Simulation summary

a single Mo adatom on two layers of pseudomorphic Ag on Mo(110) by DFT (PBEsol) (remark: the same calculation in r2SCAN+rVV10 missed its lab check on metal adatoms; the added element's arrangement is assumed) → adsorption energy from the free atom (negative if bound) -2.520 eV
isolated Ru adatom on Cu(111) covered with 0.25 ML of S by r2SCAN+rVV10 (remark: this method missed its lab check on metal adatoms; functionals disagree on its spin; the added element's arrangement is assumed) → adsorption energy from the free atom (negative if bound) -5.090 eV